DFT results

amorphous SiO2 with a surface concentration of 1.4 free –OH sites/nm², etch step (*O)2Si(OH)2 + H2O(g) → (*O)Si(OH)3 + *OH (H2O breaking the Si-O back bond; once the site has reacted with 1 H2O), scission of the 1.61 Å bond at the Si with starting Si-O bonds of 1.61, 1.63, 1.63 and 1.64 Å, in-plane cell area 1.45 nm² by r²SCAN+rVV10 (remark: one patch of a glass that a learned potential made; one site of one small amorphous model; the surface is metastable, as it has a lower form) => equilibrium length of the product's new Si-O bond 1.62 Å, equilibrium length of the product's new O-H bond 0.96 Å